r²SCAN gives MgPd₇Te₂ (magnesium palladium telluride) in I4/mmm a volume-normalized absorption cross section of a small nanosphere in water (400–700 nm) of 18 μm²/μm³ and a volume-normalized absorption cross section of a small nanosphere in water (700–1350 nm) of 4.0 μm²/μm³. r²SCAN predicts that Pt2Ag4Au3 in P-1 has a volume-normalized absorption cross section of a small nanosphere in water (400–700 nm) of 22 μm²/μm³ and a volume-normalized absorption cross section of a small nanosphere in water (700–1350 nm) of 5.1 μm²/μm³. r²SCAN predicts that the Hf-Cr-Co compound HfCrCo₄ in F4̄3m has a volume-normalized absorption cross section of a small nanosphere in water (400–700 nm) of 14 μm²/μm³ and a volume-normalized absorption cross section of a small nanosphere in water (700–1350 nm) of 3.6 μm²/μm³. r²SCAN gives the Y-Ru-Au-Ga compound Y₂RuAuGa₄ in Amm2 a volume-normalized absorption cross section of a small nanosphere in water (400–700 nm) of 14 μm²/μm³ and a volume-normalized absorption cross section of a small nanosphere in water (700–1350 nm) of 5.7 μm²/μm³. r2SCAN+U gives YCr₂O₆ (yttrium chromium oxide) in P3̄1m a volume-normalized absorption cross section of a small nanosphere in water (400–700 nm) of 10 μm²/μm³ and a volume-normalized absorption cross section of a small nanosphere in water (700–1350 nm) of 13 μm²/μm³. r²SCAN predicts that the Ti-V-Cr compound TiVCr in I4mm has a volume-normalized absorption cross section of a small nanosphere in water (400–700 nm) of 9.8 μm²/μm³ and a volume-normalized absorption cross section of a small nanosphere in water (700–1350 nm) of 4.5 μm²/μm³. r²SCAN predicts that the Y-In-Sn compound Y₂InSn₂ in P4/mbm has a volume-normalized absorption cross section of a small nanosphere in water (400–700 nm) of 13 μm²/μm³ and a volume-normalized absorption cross section of a small nanosphere in water (700–1350 nm) of 4.9 μm²/μm³. r²SCAN predicts that YPd₂Ge₂ (yttrium palladium germanide) in I4/mmm has a volume-normalized absorption cross section of a small nanosphere in water (400–700 nm) of 24 μm²/μm³ and a volume-normalized absorption cross section of a small nanosphere in water (700–1350 nm) of 6.6 μm²/μm³. r²SCAN predicts that Pd₆Sr₂BAs in R3̄m has a volume-normalized absorption cross section of a small nanosphere in water (400–700 nm) of 23 μm²/μm³ and a volume-normalized absorption cross section of a small nanosphere in water (700–1350 nm) of 9.2 μm²/μm³. r²SCAN gives LaAu₄Si₂ (lanthanum gold silicide) in Cmmm a volume-normalized absorption cross section of a small nanosphere in water (400–700 nm) of 18 μm²/μm³ and a volume-normalized absorption cross section of a small nanosphere in water (700–1350 nm) of 6.0 μm²/μm³. r²SCAN gives the Hf-Pd-Ga compound HfPdGa₂ in P4/mmm a volume-normalized absorption cross section of a small nanosphere in water (400–700 nm) of 16 μm²/μm³ and a volume-normalized absorption cross section of a small nanosphere in water (700–1350 nm) of 5.9 μm²/μm³. r²SCAN predicts that Rh₆ZnAs₄ (rhodium zinc arsenide) in P6̄m2 has a volume-normalized absorption cross section of a small nanosphere in water (400–700 nm) of 12 μm²/μm³ and a volume-normalized absorption cross section of a small nanosphere in water (700–1350 nm) of 5.2 μm²/μm³.